Calculated properties

[r2SCAN meta-GGA] Co1 Zn15 (space group No. 187): calculated band gap E_g = 0.00 eV